Calculated properties

Crystal  Case  Method  Remark  A_iso(¹³C) [MHz]  ¹³C anisotropic hyperfine parameter b (A∥ = a + 2b) [MHz]  Site spin magnetisation (Voronoi-cell integration) [electrons]  Integrated s spin density inside the atomic PAW sphere [electrons]  PAW-sphere p spin population of the atom [electrons]
4H-CSi  calcium atom occupying a silicon lattice site, 4H polytype, charge +1, spin 3/2, on the quasi-cubic site of Si, about Cs symmetry, nucleus: C with 4 Si at 1.87 to 1.90 Å, 2.79 Å from the atom with the most spin, mean of 3 alike  hybrid DFT (HSE06)  a state with opposed spins is lower; the ground state is unsure  5.34  1.97  0.052  0.003  0.031